DFT results

compound	case	functional	remark	quintet-to-triplet electronic energy change [eV]
gaseous Co(NH2)(iPr-amd)⁺	quintet, cation of: amido(N,N'-diisopropylacetamidinato)cobalt	r2SCAN-D4//ωB97X-D3(BJ)	the triplet is spin-contaminated, so the true gap may differ much; a ground state's spin is unsure	0.19